DFT results

[PBEsol+DMFT] O5SeTi6 (P-62m): largest persistent d-electron local moment in the paramagnet = 0.084 μB, largest unscreened (instantaneous) d-shell local moment = 1.486 μB
[LDA] ordered Sn0.2Si0.8C (Imm2) (remark: doubtful: it includes the strain energy of another functional's geometry): ΔH_f = 0.00 eV atom⁻¹
[PBEsol] CoPd (P4/mmm): near-Fermi-level density of states (DOS, window half-width ≈ 0.2 eV) = 1.214 states/eV per atom, mean magnitude of the group velocity on the Fermi surface = 3.235 10⁵ m/s, degree of spin polarisation around E_F = -75.91 %, largest local magnetic moment (spin contribution) = 1.911 μB [observed: CoPd (phase not stated): ordered moment = 2 μB (for Co, neutron diffraction)]
[HSE06+D3(BJ)] Ca3S4Sb2Te2 (R-3m), biaxially strained by -1.5% in the (0001) plane: average volume per atom = 24.4 Å³/atom
[PBEsol] ordered AlP0.5As0.5 (P3m1), biaxially strained by -2.4% in the (0001) plane (remark: without LO-TO splitting): highest-frequency Γ mode without LO–TO splitting = 434 1/cm
[r2SCAN] ordered Ba0.5Sr0.5Te (R3m): average volume per atom = 40.9 Å³/atom
[HISS] PbO (I4/m), +3.6% shear strain between [100] and [001] (remark: doubtful: the k-points may have missed a band edge, or a crossing of bands): calculated E_gap = 2.41 eV [observed: unstrained PbO (phase not stated): band gap = 2.8 eV]
[PBEsol] Al2Ga2N7Sc3 (R-3m): m_e* = 0.33 m₀